BeHgZn3Se5 (space group C222), C2 order with 40% unlike pairs by PET-OMat-S (machine-learned potential) (remark: doubtful: a label or description may not fit the structure that was computed) => relative energy vs. the Imm2 ordering with 40% heteroatomic pairs 2.168 meV/atom
ordered Sc0.2Al0.4Ga0.4N (space group I-4m2), Imm2 configuration, 0% heteroatomic pairs by MACE-MPA-0 (machine-learned potential) => relative energy vs. the Imm2 ordering with 40% heteroatomic pairs -2.274 meV/atom